[r2SCAN meta-GGA] Ca3GaAl (Cmcm): Vzz at the Ga nucleus = -1.23 ×10²¹ V/m², Ga quadrupolar asymmetry parameter ηQ = 0.02, magnitude of the Ga quadrupole coupling constant = 5.08 MHz, highest-frequency Ga NQR line = 2.54 MHz, Vzz at the Al nucleus = -0.44 ×10²¹ V/m², Al quadrupolar asymmetry parameter ηQ = 0.07
[r²SCAN+rVV10] Sr2CuO2ICl (I4mm): conduction-band density-of-states effective mass = 2.3 m_0, conduction-band effective DOS at 300 K = 8.8e+19 cm⁻³, energy separation to the next conduction band of the same spin = 3.71 eV, hole effective mass mh* = 0.60 m_0, hole density-of-states effective mass = 2.3 m_0, effective density of states for holes at T = 300 K = 8.7e+19 cm⁻³
[r²SCAN+U shifted to the HSE06 gap] Ba2ThMoO6 (I4/m): calculated absorption threshold measured from the band-gap energy = 2.03 eV, photon energy hν at the 10 per micron onset of direct absorption = 3.59 eV, α_direct at λ = 589 nm = 0.0093 per μm, maximum theoretical PV efficiency for a 0.5-micrometer-thick absorber (direct absorption only) = 1.0 %
[r2SCAN meta-GGA] Mg6ZnGa (Amm2): imaginary part of the interband dielectric function at 3 eV = 4.3, imaginary part of the interband dielectric function at 5 eV = 0.79
[r²SCAN+U] Cs4CaNi3F12 (R-3m): me* (∥ ab) = 39 m_0
[r2SCAN meta-GGA] Fe2Ni9Ag (P4/mmm): worst-axis ρ0λ = 11.9 ×10⁻¹⁶ Ω m², current spin polarisation P = 69 %
[HSE06 hybrid DFT] SrCa3N2Br2 (Pm): calculated bandgap = 3.3 eV
[r2SCAN meta-GGA] K3MoO3(PO4) (C2/m): bulk elastic modulus = 39 GPa
[r²SCAN+rVV10] BeHBr (Cmc21): H 1s electron count per atom (filled states) = 1.1, occupied H 1s band centre relative to the VBM = -3.22 eV, Br 4p electron count per atom (filled states) = 5.2, occupied Br 4p band centre relative to the VBM = -1.59 eV
[r²SCAN+rVV10] NaTl4Cl5 (C2/m): hole effective mass along b = 0.88 m_0, m* of holes at 20° from the c-axis = 1.2 m_0, mh at 20° to the (100) plane normal = 2.8 m_0
[r2SCAN meta-GGA] YScIn2 (Pmmm): modulus of rigidity = 32.6 GPa, Young's modulus = 84.0 GPa, Poisson's ratio σ = 0.29, crystal density = 6.20 g/cm^3, modulus of hydrostatic compression = 65.8 GPa, universal elastic anisotropy (AU) = 1.8
[r²SCAN+rVV10] Ba2SnTe2F2 (P-4m2): average QTAIM atomic volume of Ba = 26.0 Å3, average QTAIM atomic volume of Sn = 33.3 Å3, average QTAIM atomic volume of Te = 48.9 Å3, average QTAIM atomic volume of F = 15.1 Å3
[r²SCAN+rVV10] La6P5S (C2/m): centroid of the occupied S 3p PDOS (EF = 0) = -4.01 eV
[r2SCAN meta-GGA] Sc3CoIr2 (P-3m1): bulk elastic modulus = 151 GPa
[HSE06 hybrid DFT] antifluorite K2Po: calculated bandgap = 2.4 eV
[r2SCAN meta-GGA] CaLa3Sn12 (P4/mmm): 3d-projected local density of states at the Fermi level per eV per calcium atom = 0.26, 5d-projected local density of states at the Fermi level per eV per lanthanum atom = 0.46, 4f-projected local density of states at the Fermi level per eV per lanthanum atom = 0.24, 5s-projected local density of states at the Fermi level per eV per tin atom = 0.084, 5p-projected local density of states at the Fermi level per eV per tin atom = 0.45